DFT results

Calculations on the gas-phase reaction of Rh(Me-amd)(CO)2 with N2H4 by oxidative addition to form Rh(Me-amd)(NH2)2(CO)2 (Me-amd: N,N'-dimethylacetamidinate) with ωB97X-D3(BJ) yield a Hirshfeld partial charge on the Rh atom of the first reactant of 0.22 e, a second-reactant N-N bond length for the bond that reacts of 1.42 Å, a N–N Mayer BO (reacting bond of reactant 2) of 1.08 and a Hirshfeld charge q(N) at the reaction centre of the second reactant of -0.23 e.
With ωB97X-D3(BJ), we obtain for the gas-phase oxidative addition RhH(PF3)3 + SiH2Cl2 → RhH2(SiHCl2)(PF3)3 a Hirshfeld partial charge on the Rh atom of the first reactant of -0.06 e, a length of the reacting Si–H bond in the second reactant of 1.47 Å, a Mayer bond order in reactant 2 of the Si–H bond involved in the reaction of 0.94 and a q(Si) (Hirshfeld, second reactant) of 0.35 e.